Simulation summary

At the ωB97X-D3(BJ) level, gaseous NiHCl⁻ (doublet, anion of: chlorohydridonickel) shows a zero point energy (ZPE) of 0.182 eV.

According to r2SCAN+rVV10, a free-standing (011) film of 8 cation layers cut from polar orthorhombic (Pca21) HfO2 (polar axis c, in-plane lattice relaxed, with areas as cut, with 1 × (OH⁻ added on the positive face and H⁺ added on the negative face) per 37 Å² cell) (remark: not checked against measurements) has a surface energy (mean of both faces, relative to the crystal and free H2O at 0 K) of 1.43 J/m², a ΔE vs. bulk m-phase (P21/c) and free H₂O at 0 K of 458.5 meV per cation and a bulk energy difference ΔE, parent phase minus monoclinic (P21/c) phase of 44.8 meV per cation.

At the DD-RSH-CAM level, a Crᵢ center in carbon (C) (space group No. 227) (remark: a lower state may be missing; this method missed its lab check on levels) shows a ZPL energy for hole capture by the -1 charge state of 3.85 eV, a Franck–Condon shift for hole capture at charge -1 of 0.16 eV, an average phonon energy ⟨ħω⟩ for hole trapping at a defect of charge -1 of 94 meV, a classical barrier ΔE_b for non-radiative hole capture in the -1 charge state of 21.34 eV, a luminescence peak if a centre of charge -1 captures a hole radiatively of 3.69 eV and a spectral width of the emission at T = 300 K (h⁺ capture, initial q = -1) of 0.30 eV.

According to B2GP-PLYP-D3(BJ)//ωB97X-D3(BJ), the gas-phase dissociative electron attachment e⁻ + SiH2Br → SiH2⁻ + Br (remark: not checked against measurements) has a thermochemical threshold at 0 K of 2.02 eV.

At the r2SCAN level, the non-polar Pbcn phase of ZrO₂ with 12.5% of the cations replaced by In and 12.5% by Ta (unstressed, disorder represented by a single Zr₂₄In₄Ta₄O₆₄ quasirandom cell) (remark: not checked against measurements) shows a shortest axis of the pseudocubic unit cell of 4.951 Å, a middle pseudocubic lattice parameter of 5.228 Å and a longest pseudocubic axis of 5.739 Å.

According to RPBE ΔSCF on r2SCAN+rVV10 geometries, a Mg atom (bonded to 6 C, and to O of the surface) of intact adsorbed MgCp2 on Ru(0001) with one hcp-bound O atom per four top-layer Ru atoms (2×2 periodicity) (adsorption density 0.99 nm⁻²) (remark: not checked against measurements; partly dissociated, with a bond stretched by over 18%) has a core-level Mg 2p3/2 binding-energy shift (relative to Mg bonded to 10 C in gaseous MgCp2, after adding the adsorbate-free surface's work function) of -0.87 eV.

At the r2SCAN+rVV10//rev-vdW-DF2 level, SiICH₂CHCH₂ adsorbed at the Ni-terminated (100) face of δ-Ni₂Si, with axes b < a < c (remark: the same calculation in rev-vdW-DF2 missed its lab check) shows a formation energy relative to CH₄(g), SiH₄(g), HI(g) and H₂(g) of -0.19 eV.

According to r2SCAN + T-matrix and Boltzmann transport, a Cu_{C} center in 4H-carborundum (space group No. 186) (4H polytype, C k site, charge state +3, Cu relaxed off-site, free-carrier scattering neglected, defect concentration 1×10²⁰ cm⁻³) (remark: this method missed its lab check on dopants that give free carriers) has a mean phonon-defect scattering rate τ⁻¹ at 2 THz from the mass perturbation V_M alone of 0.27 ns⁻¹, a mean phonon-defect scattering rate τ⁻¹ at 3 THz from the mass perturbation V_M alone of 1.7 ns⁻¹, a mean phonon-defect scattering rate τ⁻¹ at 4 THz from the mass perturbation V_M alone of 7.2 ns⁻¹, a mean phonon-defect scattering rate τ⁻¹ at 6 THz from the mass perturbation V_M alone of 110 ns⁻¹, a mean phonon-defect scattering rate τ⁻¹ at 8 THz from the mass perturbation V_M alone of 130 ns⁻¹ and a mean phonon-defect scattering rate τ⁻¹ at 12 THz from the mass perturbation V_M alone of 57 ns⁻¹.

At the CCSD(T)//ωB97X-D3(BJ) level, dissociative electron attachment to gas-phase ReO₃Cl yielding ReO₂Cl⁻ + O (remark: not checked against measurements; a large triples correction) shows a thermochemical threshold at 0 K of 3.51 eV.

At the r2SCAN + T-matrix and Boltzmann transport level, a Sb_{Zr} center in monoclinic zirconium(IV) oxide (1E20 defects/cm3, charge +1 each, free-carrier scattering off, lattice constants a < b < c) (remark: this method missed its lab check on dopants that give free carriers; the defect's scattering is probably a little low; the host's anharmonic force constants fit less well than usual) shows a κ_ph (∥ a, 300 K) of 8.65 W/mK, a b-axis lattice thermal conductivity κ_lat at 300 K of 10.1 W/mK and a κ_ph (⊥ ab, T = 300 K) of 7.84 W/mK.

At the r2SCAN+rVV10 level, initially bare Pt(111), after adsorbing 3.7 I per nm² (0.80 nm² cell) (remark: r2SCAN+rVV10's magnetism here may be an artefact) shows a total number of ruptured back bonds in the cell of 0.0.

At the RPBE+D4 level, Co substituting for Si at the coincidence interface of Si-terminated CoSi2(111) with two sheets of graphene (a single antisite per 1.10 nm², commensurate at 3:7 surface unit cells, relative rotation 10.9°, graphene under 0.1% and 0.1% strain) (remark: not checked against measurements; an idealized interface, with no sites tried inside the graphene; the antisite atom relaxes over 1 Å off that site) shows an E_seg,min (from a substitutional site in bulk CoSi₂, negative if bound) of -1.42 eV.

According to RPBE//rev-vdW-DF2, an adlayer of Cp on Si-terminated hexagonal MoSi2(10-11) (1.78 nm² cell) (remark: not checked against measurements; lies above a mixture of thinner and denser layers in rev-vdW-DF2) has an adsorbate formation energy averaged over the layer, 1.1 nm⁻², with chemical potentials set by CH₄(g) and H₂(g) of 7.14 eV.

At the PBEsol level, the ledge along [010] on the (100)-oriented surface of titanium(III) nitride (TiN) (space group No. 225) (4-fold coordinated Ti atom (neighbors within 2.53 Å) on the stepped (601) surface with 12.6 Å wide terraces and unreconstructed single-layer steps) shows an outward relaxation perpendicular to the vicinal surface relative to the bulk-terminated position of -0.10 Å, an average bond length change relative to bulk of -3.6 % and an occupied d-band center relative to the Fermi level of -3.26 eV.

According to ωB97X-D3(BJ), gaseous HfCl4(NH3)⁻ (doublet, anion of: amminetetrachlorohafnium) has a largest ∠Cl–Hf–N of 157 deg.

According to r2SCAN+rVV10, the reaction Si-CH3 + HBr → Si-Br + CH4 of one molecule with one Si-CH3 bond in Si₂₇C₁₈O₄₅H₅₄ supercell representing low-k OSG (SiCOH) with 2 terminal methyls per 3 Si (1.85 Å bond selected for a low-energy activated complex, first shell of 3 O and 1 C for the attacked Si, 3 H and 1 Si for the leaving C, Si–C–neighbor angles 110°, 111°, 112°) (remark: this method missed its lab check on reaction energies; the glass is a bond-switching model) has a reaction energy (relative to the gas-phase molecule and pristine glass, by-product in the gas phase, negative if exothermic) of -1.09 eV.

According to PBEsol + Boltzmann transport, bcc Mo(110) with one adsorbed Mo atom per cell (112 Å² surface supercell) (remark: the same calculation in r2SCAN missed its lab check) has a non-specularity 1 − p of electron scattering (0 if specular) of 0.436, a Δρ·d per surface, thick-film limit, averaged over current directions of 4.47 μΩ cm nm, a resistivity increase due to surface scattering times film thickness, per surface, for thick films carrying current along [001] of 5.14 μΩ cm nm, a resistivity increase due to surface scattering times film thickness, per surface, for thick films carrying current along [1-10] of 3.79 μΩ cm nm, a per-defect diffuse scattering cross section of 36.8 Å² and an added resistivity × thickness versus the clean surface, scaled to one defect per nm² of 3.77 μΩ cm nm.

According to LAK on r2SCAN geometries, an O atom (bonded to 2 In and 1 Ga; 3.20 Å from the defect) at an O vacancy holding one H (charge -1; as H on metal; the missing O was bonded to 4 In; nearest metals In at 1.7 Å, In at 1.9 Å, In at 2.2 Å, In at 3.1 Å and In at 3.7 Å) in In-Ga-Zn oxide (amorphous, 10:1:1 metal atomic ratio) (remark: such values missed their lab check; a learned potential made the glass; it may ionize in a larger cell; metals trap two of the electrons, and in HSE06 such forms are almost never as stable as charge +1) has a ¹⁷O QCC (C_Q) of 3.06 MHz.

According to r2SCAN, the Hf_{In}–Oᵢ complex in indium gallium zinc oxide (InGaZnO₄) (space group No. 10) (Ga and Zn in ordered rows, defect charge +1, In site: In–O 2.17–2.23 Å (×6), and O site: O–Ga 1.94 Å (×1), O–In 2.21–2.23 Å (×3)) has a QTAIM charge of a single O atom 1.1 Å away from the defect centre of -0.70 e, a QTAIM charge of a single O atom 2.1 Å away from the defect centre of -0.70 e, a q_Bader(O) averaged over 2 atoms 2.2 Å from the defect center of -1.30 e, a q_Bader(O) averaged over 2 atoms 2.3 Å from the defect center of -1.30 e, a QTAIM charge of a single Ga atom 3.0 Å away from the defect centre of 1.96 e and a q_Bader(O) averaged over 2 atoms 3.1 Å from the defect center of -1.29 e.

According to rev-vdW-DF2, CH₂C(CH)CH₂ on the Al/Ir-terminated (110) surface of IrAl (remark: this method missed its lab check) has a ΔE_form (ref. CH₄(g) and H₂(g)) of 4.10 eV.

According to PBEsol + Boltzmann transport with a constant mean free path, ThCr2Si2-type SrPd₂Sb₂ (structure optimized with r2SCAN) (remark: not checked against measurements) has a transverse ordinary magnetoresistance Δρ/ρ_0 (three-axis mean, B × mean free path = 100 T·nm) of 0.84 %, a transverse ordinary magnetoresistance Δρ/ρ_0 (three-axis mean, B × mean free path = 1000 T·nm) of 24 %, a three-axis-averaged longitudinal orbital magnetoresistance at Bλ = 100 T·nm of 0.23 % and a three-axis-averaged longitudinal orbital magnetoresistance at Bλ = 1000 T·nm of 7.9 %.

According to HSE06-D3(BJ)//r2SCAN+rVV10, the reaction Mo(CO)6 → Mo(CO)5* + CO on amorphous SiO2 with 4.1 F per nm² (1.45 nm² cell) (remark: not checked against measurements; one patch of a glass that a learned potential made; the slab has a lower form) has an adsorbed-product state energy with respect to the isolated reactants of 0.77 eV, a net reaction energy with reactants and products at infinite separation of 0.91 eV and a product desorption energy of 0.14 eV.

According to optB88-vdW//r2SCAN+rVV10, MoO2Cl2 adsorbed on a full inhibitor layer of acetylacetone (enol) (bound by Hacac + OH* → C5H7O2* + H2O; 2.0 per nm²), less one molecule per cell, on amorphous TiO2 with 4.1 OH per nm² (1.46 nm² cell) (remark: not checked against measurements; a better pose may have been missed; one patch of a glass that a learned potential made) has an energy of molecular adsorption, with negative values meaning bound of -1.07 eV.

According to B3LYP-D4/C-PCM, the SiGe model cluster SiH₂(GeH₃)-GeH₃ at the second transition state of its silicon–germanium bond scission by NH₃ in aqueous medium (3 further explicit waters, etchant at 1 mol/L, direct path with no adduct; at this point: H transfer) has a Si–Ge(leaving group) distance of 4.161 Å and an imaginary frequency (absolute value) of 1312 cm^-1.

According to r2SCAN + spin-orbit coupling, ZrCu2P2 (space group P-3m1) (r2SCAN structure) has a ⟨v_F⟩ of 6.38 ×10⁵ m/s.

According to CCSD(T)//ωB97X-D3(BJ), gaseous AlI2 (name: aluminium diiodide) has an IP_ad of 7.15 eV.

At the PBEsol level, nickel (Ni) (space group No. 225) (tensile axis ∥ [110], all other σ_ij = 0) shows a length of the most stretched Ni–Ni bond at 8.5% tensile strain of 2.658 Å, a length of the most stretched Ni–Ni bond at 10% tensile strain of 2.695 Å and a length of the most stretched Ni–Ni bond at 12.5% tensile strain of 2.757 Å.

At the r2SCAN level, an O atom (bonded to 2 In and 1 Ga; 2.48 Å from the defect) at interstitial H (charge -1; as H on metal; nearest metals In at 2.0 Å, In at 2.0 Å, Zn at 2.4 Å, Zn at 2.8 Å and In at 3.6 Å) in In-Ga-Zn oxide (amorphous, 5:1:3 metal atomic ratio) (remark: such values missed their lab check; a learned potential made the glass; usually not the lowest form at this charge) shows a ¹⁷O QCC (C_Q) of 3.74 MHz and an electric-field-gradient (EFG) asymmetry η of 0.43.

According to HSE06 on r2SCAN geometries, an In atom (bonded to 5 O; 3.69 Å from the defect) at an O vacancy (charge 0; the missing O was bonded to 3 In; nearest metals In at 1.7 Å, In at 2.0 Å, In at 2.1 Å, In at 3.7 Å and In at 3.7 Å) in amorphous In-Ga oxide (In:Ga = 3:1) (remark: such values missed their lab check, which had only other elements; a learned potential made the glass; the structure isn't a minimum in HSE06; it may ionize in a larger cell) has a QCC C_Q for In-115 of -271 MHz.

According to HSE06, the Ge_{Ga}–V_{Ga} complex in beta-gallium sesquioxide (charge 0, spin 1, on the Ga site with 4 O at a mean 1.84 Å and the Ga site with 4 O at a mean 1.84 Å, about C2h symmetry, nucleus: Ga with 4 O at 1.83 to 1.88 Å, 3.25 Å from the atom with the most spin, mean of 4 alike) (remark: the isotropic part lacks core polarization) has an A_iso(⁶⁹Ga) of -1.56 MHz and an axial hyperfine coupling constant b of ⁶⁹Ga (with A∥ = a + 2b) of 0.20 MHz.

According to r2SCAN-D4/SMD//B3LYP-D4 with no outer waters and a literature proton hydration energy, the aqueous deprotonation reaction [Cu(C₂H₈N₂)(H₂O)]⁺ → [Cu(C₂H₈N₂)(OH)] + H⁺ (ligand, in any protonation state: ethylenediamine) (remark: the same calculation in ωB97M-V/SMD missed its lab check; the method's mean absolute error on like measurements is 4.0 log units) has an ionisation constant pKa at 25 °C of 10.1.

At the HSE06 level, the V_{Al}–V_{O} complex in theta-aluminum(III) oxide (global-minimum configuration found for each charge state) (remark: the supercell may bias an open shell's anisotropy; not checked against measurements) shows a slope of defect formation energy vs. (001) biaxial tensile strain, charge state +1, Fermi level at VBM of 74 meV/% and a strain coefficient of the formation energy for uniaxial stress along [100], tension positive, charge state q = +1, E_F = VBM of 4 meV/%.